- amorphous InGaZnO4 (cooled at 270 K/ps), In atom (bonded to 4 O; 3.51 Å from the defect) at an O vacancy holding one H (charge +1; as H on metal; the missing O was bonded to 2 In, 1 Ga and 1 Zn; nearest metals In at 2.0 Å, Zn at 2.2 Å, In at 2.8 Å, Ga at 3.3 Å and Ga at 3.5 Å): HSE06 on r²SCAN geometries (remark: such values missed their lab check, which had only other elements; a learned potential made the glass; includes a lasting rearrangement of the glass) quadrupole coupling C_Q of ¹¹⁵In -162 MHz